{"compound": "TiCu2Al2", "space_group": "I4/mmm", "method": "MACE-MPA-0 (machine-learned potential)", "lowest optical phonon at the zone centre (negative if imaginary) [cm⁻¹]": 111.1}
{"compound": "AuRhTi", "space_group": "C2/c", "method": "GGA-PBEsol", "lowest optical phonon at the zone centre (negative if imaginary) [cm⁻¹]": 73.04}
{"compound": "Hg₂MgS₆Zn₃", "space_group": "Cm", "method": "HSE", "lowest optical phonon at the zone centre (negative if imaginary) [cm⁻¹]": 26.07}
{"compound": "In3GaTeS3", "space_group": "Pm", "system": "+1.5% biaxial strain in the (001) plane", "method": "r²SCAN", "lowest optical phonon at the zone centre (negative if imaginary) [cm⁻¹]": 42.37, "mean electronic relative permittivity": 8.899, "long-wavelength refractive index (mean over directions)": 2.983}
{"compound": "CuGa₂Ru", "space_group": "P4/mmm", "method": "PET-MAD-S 1.6 (machine-learned potential)", "lowest optical phonon at the zone centre (negative if imaginary) [cm⁻¹]": 84.49}
{"compound": "Ta2Zr2VN5", "space_group": "P-6m2", "method": "PET-OMat-S (machine-learned potential)", "lowest optical phonon at the zone centre (negative if imaginary) [cm⁻¹]": 71.20}
{"compound": "Ag₂Au₄BaSrZn₄", "space_group": "C2/m", "system": "1.5 GPa", "method": "GGA-PBEsol", "lowest optical phonon at the zone centre (negative if imaginary) [cm⁻¹]": 37.45}
{"compound": "omega-phase titanium", "system": "uniaxial strain ε = -1.2% along [11̄00]", "method": "r²SCAN", "lowest optical phonon at the zone centre (negative if imaginary) [cm⁻¹]": 152.1}